compound & symmetry & case & functional & remark & result \\
\hline
Pb$_2$Fe$_2$OS$_2$F$_2$ & #139 & -1% (001) biaxial strain & r²SCAN & doubtful: the run may have ended in a false, metastable or unconverged electronic or spin state & calculated band gap 0.00 eV \\
InMnP & #129 & lattice fixed to that of MgMnP & GGA-PBEsol & - & net moment 0.19 μB per atom \\
LuGeS & P4/nmm & - & MACE-MPA-0 (machine-learned potential) & - & elastic constant C44 48.21 GPa; Poisson's ratio (Hill average) 0.249; longitudinal speed of sound in a polycrystal 4.534 km/s; transverse speed of sound in a polycrystal 2.622 km/s; elastic Debye temperature 322.7 K \\
ordered Cd$_{0.2}$Hg$_{0.8}$S$_{0.2}$Se$_{0.2}$Te$_{0.6}$ & #8 & - & GGA-PBEsol & - & energy of formation -0.23 eV per atom \\
GaBAs$_2$ & #115 & 3 GPa & PBE0-1/3 & - & calculated band gap 2.30 eV \\
ThCr2Si2-type SmIr$_2$Si$_2$ & - & - & HSEsol & - & net moment 1.18 μB per atom \\
SnCo3Ge2 & P6/mmm & - & r²SCAN & - & density of states within about 0.2 eV of the Fermi level 0.329 states/eV per atom \\
Ga$_5$Al$_2$As$_4$Sb$_3$ & #160 & - & HSE & - & calculated band gap 0.29 eV \\
TaRe$_3$S$_4$Se$_4$ & #156 & - & r2SCAN+D3(BJ) & - & density of states within about 0.4 eV of the Fermi level 0.547 states/eV per atom; spin polarisation near the Fermi level 33.60 %; largest spin moment on one atom 0.677 μB \\
RuRh$_3$Al$_4$ & #123 & - & HSE & - & volume 13.1 Å³ per atom \\
ordered PbTi$_{0.5}$Zr$_{0.5}$O$_3$ & #99 & - & PBEsol+U & - & calculated smallest direct gap 2.357 eV \\
TiWCu & P4/nmm & +2.4% biaxial strain in the (110) plane & EAM (force field) & - & energy relative to the unstrained cell 13.90 meV/atom; mean in-plane stress, positive in tension 5.670 GPa \\